| compound | symmetry | theory | real dielectric function ε1(633 nm) | imaginary part of the dielectric constant at a wavelength of 633 nm |
|---|---|---|---|---|
| SrScGe | P4/nmm, No. 129 | r2SCAN meta-GGA | 11 | 16 |
| Hf3Zr7Ga3Sb3 | P-62m | r2SCAN meta-GGA | 4.4 | 21 |
| CrCo2Ru | P4/mmm, No. 123 | r2SCAN meta-GGA | 7.5 | 48 |
| BaYB12 | P4/mmm, No. 123 | r2SCAN meta-GGA | 4.6 | 1.0 |
| SrRh4B | P6/mmm, No. 191 | r2SCAN meta-GGA | -6.8 | 23 |
| V3WRu2 | Cmmm | r2SCAN meta-GGA | 5.6 | 35 |
| SrRuO3 | P63/mmc, No. 194 | r2SCAN meta-GGA | 0.99 | 2.3 |
| Pt12ZnSb3 | P4/mmm, No. 123 | r2SCAN meta-GGA | 22 | 31 |
| Zr3InS | C2/m, No. 12 | r2SCAN meta-GGA | 2.6 | 20 |
| Ca2Ge3 | Cmcm, No. 63 | r2SCAN meta-GGA | -1.8 | 16 |
| YNi3Ga2 | P-62m, No. 189 | r2SCAN meta-GGA | -2.5 | 17 |
| Ir5Ga2Si | Pbam, No. 55 | r2SCAN meta-GGA | 9.0 | 31 |
| Fe3RhO | Pm-3m, No. 221 | r2SCAN meta-GGA | 1.4 | 23 |
| VMnRu2 | P4/mmm | r2SCAN meta-GGA | 3.3 | 48 |
| Pd8Pt2Sb | C2/m, No. 12 | r2SCAN meta-GGA | -14 | 20 |
| Ba2LaTe3 | P-3m1, No. 164 | r²SCAN+rVV10 | 3.4 | 0.45 |